DFT results

Cd4SSe2Te [R3m] / MACE-MPA-0 (machine-learned potential) / G_H 13.35 GPa / Young's modulus (Voigt–Reuss–Hill average) 35.99 GPa / second-order elastic constant C11 61.19 GPa / second-order elastic constant C12 29.54 GPa / second-order elastic constant C13 26.29 GPa / second-order elastic constant C33 67.81 GPa
La₂Rh [No. 166] / vdW-DF-C09 / near-Fermi-level density of states (DOS, window half-width ≈ 0.2 eV) 0.993 states/eV per atom / ⟨v_F⟩ 4.043 10⁵ m/s
Hf₂ZrTi₃N₆ [No. 12], at 12 GPa / HSEsol+SOC / near-Fermi-level density of states (DOS, window half-width ≈ 0.4 eV) 0.292 states/eV per atom
BiTeF [No. 156], +1.6% uniaxial strain along [11-20] / r2SCAN+D3(BJ) / volume 25 Å^3/atom
CdY2PbO6 [R3] / LDA / CBM effective mass 0.43 m₀
Mg2Zn2CdS2Te3 [Cm] / r2SCAN / E_form -0.9 eV per atom
Al₂NP [No. 26], at 8 GPa / PBEsol (remark: without LO-TO splitting) / highest Γ-point phonon frequency 720 cm-1
BaAuInGe₂ [No. 119] / PET-OMat-S (machine-learned potential) (remark: without LO-TO splitting) / highest Γ-point phonon frequency 176 cm-1
CrRu5 [Cmmm] / PBEsol (remark: without LO-TO splitting) / highest Γ-point phonon frequency 247 cm-1
CdZn₃S₂Se₂ [No. 38] / GLLB-SC / CBM effective mass 0.15 m₀
L10 NiFe, -3% uniaxial strain along [100] / LDA (remark: doubtful) / strain energy per atom 11.78 meV atom⁻¹
MoC [No. 63], at 12 GPa / PBEsol / near-Fermi-level density of states (DOS, window half-width ≈ 0.2 eV) 0.457 states/eV per atom / ⟨v_F⟩ 6.141 10⁵ m/s
CsOsF₆ [No. 148], -3% uniaxial strain along [1-100] / PET-OMat-S (machine-learned potential) / strain energy per atom 0.301 meV atom⁻¹ / tension-positive uniaxial stress -0.338 GPa
Nb₃Al₅ [No. 65] / PBEsol (remark: without LO-TO splitting) / highest Γ-point phonon frequency 352 cm-1
Ta3NbHf2C6 [P3m1] / HISS / volume 11 Å^3/atom
Te2Se [P63mc], +2% uniaxial strain along [1-100] / evGW0@PBEsol / calculated min. direct gap 0.737 eV
AlNbO₄ [No. 216] / r2SCAN (remark: without LO-TO splitting) / highest Γ-point phonon frequency 1049 cm-1
CsRbLi2Se2 [P4mm] / PBEsol / second-order elastic constant C13 14.05 GPa / second-order elastic constant C33 28.65 GPa / second-order elastic constant C44 9.74 GPa / Poisson's ratio ν_H in the Hill approximation 0.248 / polycrystalline longitudinal sound velocity 3.085 km/s / isotropic aggregate V_S 1.785 km/s
Mg₂CdZn₂S₅ [No. 119], -1.5% biaxial strain in the (001) plane / LDA / strain energy per atom 1.974 meV atom⁻¹ / average in-plane stress (tensile positive) -1.011 GPa
IrRh₃ [No. 139] / HSE06 / E_form 0.0 eV per atom
ordered Sc₀.₂₅Al₀.₇₅N [No. 156], -1% biaxial strain in the (0001) plane / LDA / strain energy per atom 2.596 meV atom⁻¹ / average in-plane stress (tensile positive) -3.717 GPa
W₂Nb₂S₄Te₃Se [No. 6] / rVV10 (remark: doubtful: the cell and its end members may not have kept one structure) / WNbS₂Se₂–WNbS₂Te₂ mixing energy (R3m endmembers as reference) -2.977 meV atom⁻¹
ScLiSe₂ [No. 160] / r2SCAN / CBM effective mass 0.87 m₀
Cu₂Ta₃ [No. 164] / MACE-MPA-0 (machine-learned potential) / volume 17 Å^3/atom